Calculated properties

Q: What does DFT-r2SCAN give for HfPd7 [Fm-3m, cubic] (P = 1.5 GPa)?
A: The D(E) averaged from about 0.2 eV below to about 0.2 eV above EF is 0.802 states/eV per atom.